| compound | symmetry | system | functional | remark | result |
|---|---|---|---|---|---|
| Ir<sub>3</sub>RuO<sub>8</sub> | #71 | +3% uniaxial strain along [100] | hybrid DFT (HSE06) | - | mean atomic volume 10.5 Å³/atom |
| Hf<sub>2</sub>ZrSnS<sub>8</sub> | #1 | - | BEEF-vdW | doubtful: it includes the strain energy of another functional's geometry | total-energy difference E − E(ordered P2) -0.543 meV/atom |